First-principles data

[Stillinger-Weber (force field)] ordered Cd₀.₅Hg₀.₅Te (space group R3m): volume = 34 Å³ per atom
[MACE-MPA-0 (machine-learned potential)] MnAgAu₂S₄ (space group I4̄2m): formation energy = -0.1 eV per atom
[r2SCAN meta-GGA] Mg₃GeO (space group Pm3̄m): lowest optical phonon at the zone centre (negative if imaginary) = 158.8 cm⁻¹
[SevenNet-l3i5 (machine-learned potential)] ordered Mg₀.₂Zn₀.₈O (space group I4/m): shear modulus (Hill average) = 65.23 GPa, Young's modulus (Hill average) = 173.0 GPa, elastic constant C11 = 239.4 GPa, elastic constant C12 = 123.0 GPa, elastic constant C13 = 134.2 GPa, elastic constant C33 = 229.7 GPa
[vdW-DF2] Mg3GaO (space group Pm-3m): volume = 16 Å³ per atom
[HSE06 hybrid DFT] La₄IrZn₃ (space group P4/mmm): calculated band gap = 0.0 eV
[HSE06 hybrid DFT] Hf₂Sn (space group Cmmm): lowest optical phonon at the zone centre (negative if imaginary) = 88.82 cm⁻¹
[vdW-DF] VPd (space group Pmma): density of states within about 0.2 eV of the Fermi level = 1.396 states/eV per atom, mean Fermi velocity = 2.581 10⁵ m/s
[r2SCAN meta-GGA] LaPtAlSi₂ (space group I4mm): density of states within about 0.2 eV of the Fermi level = 0.328 states/eV per atom, Drude plasma energy (mean over directions) = 4.775 eV, Drude plasma energy (in the basal plane) = 5.183 eV, Drude plasma energy (along c) = 3.833 eV, resistivity times mean free path, ρλ (mean over directions) = 16.16 10⁻¹⁶ Ω m², resistivity times mean free path, ρλ (in the basal plane) = 13.79 10⁻¹⁶ Ω m²
[DFT (PBEsol)] TaTiN₂ (space group Pmma), on the lattice of TaMoN2: electron-phonon coupling constant λ = 0.437, electrons' mean free path at 300 K = 5.335 nm
[DFT-LDA] Sr₃NF₃ (space group Pm3̄m): mean electron effective mass = 0.39 electron masses
[PET-OMat-S (machine-learned potential)] Bi₂N (space group I4₁/amd): formation energy = 0.6 eV per atom